Computed values

* Mg3Pd2Bi (space group P4/mmm): r²SCAN width of the central 80% of the occupied Pd d states 2.16 eV